DFT results

G0W0 with the Wannier-Mott model (from r2SCAN) gives Zn5SeS4 (space group I-4m2, #119) (remark: with the binding by the Wannier-Mott model) a calculated G0W0+BSE optical gap of 3.22 eV and a lowest G₀W₀-BSE excitation energy at Q = 0 of 3.22 eV.
G0W0 with the Wannier-Mott model (from r2SCAN) predicts that MgAl2GeN4 (space group Pmn21, #31) (remark: with the binding by the Wannier-Mott model) has a calculated G0W0+BSE optical gap of 5.37 eV and a lowest G₀W₀-BSE excitation energy at Q = 0 of 5.37 eV.